Relaxed structures from a DFT study of ZrN (Fm-3m); under a constant hydrostatic pressure of 8 GPa, in tension along [100]

They can include metastable forms, forms that only their symmetry keeps from distorting, and reference structures, such as a clean host or a free molecule. Many lattices were held, and may come from another functional.

The crystal (ZrN), relaxed in r2SCAN with its tensile strain held at 1% and its other strains free, under a hydrostatic pressure of 8 GPa:
{"group": "I4/mmm", "cell": {"a": 3.206, "c": 4.588}, "sites": [["N", "2b", 0, 0, 0.5], ["Zr", "2a", 0, 0, 0]]}

The crystal (ZrN), relaxed in r2SCAN with its tensile strain held at 2.5% and its other strains free, under a hydrostatic pressure of 8 GPa:
{"group": "I4/mmm", "cell": {"a": 3.199, "c": 4.656}, "sites": [["N", "2b", 0, 0, 0.5], ["Zr", "2a", 0, 0, 0]]}

The crystal (ZrN), relaxed in r2SCAN with its tensile strain held at 5% and its other strains free, under a hydrostatic pressure of 8 GPa:
{"group": "I4/mmm", "cell": {"a": 3.187, "c": 4.769}, "sites": [["N", "2b", 0, 0, 0.5], ["Zr", "2a", 0, 0, 0]]}

The crystal (ZrN), relaxed in r2SCAN with its tensile strain held at 7.5% and its other strains free, under a hydrostatic pressure of 8 GPa:
{"group": "I4/mmm", "cell": {"a": 3.177, "c": 4.883}, "sites": [["N", "2b", 0, 0, 0.5], ["Zr", "2a", 0, 0, 0]]}

The crystal (ZrN), relaxed in r2SCAN with its tensile strain held at 10% and its other strains free, under a hydrostatic pressure of 8 GPa:
{"group": "I4/mmm", "cell": {"a": 3.167, "c": 4.997}, "sites": [["N", "2b", 0, 0, 0.5], ["Zr", "2a", 0, 0, 0]]}

The crystal (ZrN), relaxed in r2SCAN with its tensile strain held at 12.5% and its other strains free, under a hydrostatic pressure of 8 GPa:
{"group": "I4/mmm", "cell": {"a": 3.156, "c": 5.11}, "sites": [["N", "2b", 0, 0, 0.5], ["Zr", "2a", 0, 0, 0]]}

The crystal (ZrN), relaxed in r2SCAN with its tensile strain held at 15% and its other strains free, under a hydrostatic pressure of 8 GPa:
{"group": "I4/mmm", "cell": {"a": 3.146, "c": 5.224}, "sites": [["N", "2b", 0, 0, 0.5], ["Zr", "2a", 0, 0, 0]]}

The crystal (ZrN), relaxed in r2SCAN with its tensile strain held at 17.5% and its other strains free, under a hydrostatic pressure of 8 GPa:
{"group": "I4/mmm", "cell": {"a": 3.136, "c": 5.337}, "sites": [["N", "2b", 0, 0, 0.5], ["Zr", "2a", 0, 0, 0]]}

The crystal (ZrN), relaxed in r2SCAN with its tensile strain held at 13.45% and its other strains free, under a hydrostatic pressure of 8 GPa:
{"group": "I4/mmm", "cell": {"a": 3.153, "c": 5.153}, "sites": [["N", "2b", 0, 0, 0.5], ["Zr", "2a", 0, 0, 0]]}

The crystal (ZrN), relaxed in PBEsol with its tensile strain held at 1% and its other strains free, under a hydrostatic pressure of 8 GPa:
{"group": "I4/mmm", "cell": {"a": 3.185, "c": 4.556}, "sites": [["N", "2b", 0, 0, 0.5], ["Zr", "2a", 0, 0, 0]]}

The crystal (ZrN), relaxed in PBEsol with its tensile strain held at 2.5% and its other strains free, under a hydrostatic pressure of 8 GPa:
{"group": "I4/mmm", "cell": {"a": 3.177, "c": 4.624}, "sites": [["N", "2b", 0, 0, 0.5], ["Zr", "2a", 0, 0, 0]]}

The crystal (ZrN), relaxed in PBEsol with its tensile strain held at 5% and its other strains free, under a hydrostatic pressure of 8 GPa:
{"group": "I4/mmm", "cell": {"a": 3.167, "c": 4.736}, "sites": [["N", "2b", 0, 0, 0.5], ["Zr", "2a", 0, 0, 0]]}

The crystal (ZrN), relaxed in PBEsol with its tensile strain held at 7.5% and its other strains free, under a hydrostatic pressure of 8 GPa:
{"group": "I4/mmm", "cell": {"a": 3.158, "c": 4.849}, "sites": [["N", "2b", 0, 0, 0.5], ["Zr", "2a", 0, 0, 0]]}

The crystal (ZrN), relaxed in PBEsol with its tensile strain held at 10% and its other strains free, under a hydrostatic pressure of 8 GPa:
{"group": "I4/mmm", "cell": {"a": 3.148, "c": 4.962}, "sites": [["N", "2b", 0, 0, 0.5], ["Zr", "2a", 0, 0, 0]]}

The crystal (ZrN), relaxed in PBEsol with its tensile strain held at 15% and its other strains free, under a hydrostatic pressure of 8 GPa:
{"group": "I4/mmm", "cell": {"a": 3.127, "c": 5.188}, "sites": [["N", "2b", 0, 0, 0.5], ["Zr", "2a", 0, 0, 0]]}

The crystal (ZrN), relaxed in PBEsol with its tensile strain held at 17.5% and its other strains free, under a hydrostatic pressure of 8 GPa:
{"group": "I4/mmm", "cell": {"a": 3.118, "c": 5.3}, "sites": [["N", "2b", 0, 0, 0.5], ["Zr", "2a", 0, 0, 0]]}

The crystal (ZrN), relaxed in PBEsol with its tensile strain held at 12.5% and its other strains free, under a hydrostatic pressure of 8 GPa:
{"group": "I4/mmm", "cell": {"a": 3.138, "c": 5.075}, "sites": [["N", "2b", 0, 0, 0.5], ["Zr", "2a", 0, 0, 0]]}

The crystal (ZrN), relaxed in RPBE with its tensile strain held at 1% and its other strains free, under a hydrostatic pressure of 8 GPa:
{"group": "I4/mmm", "cell": {"a": 3.226, "c": 4.616}, "sites": [["N", "2b", 0, 0, 0.5], ["Zr", "2a", 0, 0, 0]]}

The crystal (ZrN), relaxed in RPBE with its tensile strain held at 2.5% and its other strains free, under a hydrostatic pressure of 8 GPa:
{"group": "I4/mmm", "cell": {"a": 3.218, "c": 4.685}, "sites": [["N", "2b", 0, 0, 0.5], ["Zr", "2a", 0, 0, 0]]}

The crystal (ZrN), relaxed in RPBE with its tensile strain held at 5% and its other strains free, under a hydrostatic pressure of 8 GPa:
{"group": "I4/mmm", "cell": {"a": 3.207, "c": 4.799}, "sites": [["N", "2b", 0, 0, 0.5], ["Zr", "2a", 0, 0, 0]]}

The crystal (ZrN), relaxed in RPBE with its tensile strain held at 7.5% and its other strains free, under a hydrostatic pressure of 8 GPa:
{"group": "I4/mmm", "cell": {"a": 3.197, "c": 4.913}, "sites": [["N", "2b", 0, 0, 0.5], ["Zr", "2a", 0, 0, 0]]}

The crystal (ZrN), relaxed in RPBE with its tensile strain held at 10% and its other strains free, under a hydrostatic pressure of 8 GPa:
{"group": "I4/mmm", "cell": {"a": 3.187, "c": 5.028}, "sites": [["N", "2b", 0, 0, 0.5], ["Zr", "2a", 0, 0, 0]]}

The crystal (ZrN), relaxed in RPBE with its tensile strain held at 15% and its other strains free, under a hydrostatic pressure of 8 GPa:
{"group": "I4/mmm", "cell": {"a": 3.164, "c": 5.256}, "sites": [["N", "2b", 0, 0, 0.5], ["Zr", "2a", 0, 0, 0]]}

The crystal (ZrN), relaxed in RPBE with its tensile strain held at 17.5% and its other strains free, under a hydrostatic pressure of 8 GPa:
{"group": "I4/mmm", "cell": {"a": 3.153, "c": 5.37}, "sites": [["N", "2b", 0, 0, 0.5], ["Zr", "2a", 0, 0, 0]]}

The crystal (ZrN), relaxed in RPBE with its tensile strain held at 12.5% and its other strains free, under a hydrostatic pressure of 8 GPa:
{"group": "I4/mmm", "cell": {"a": 3.175, "c": 5.142}, "sites": [["N", "2b", 0, 0, 0.5], ["Zr", "2a", 0, 0, 0]]}
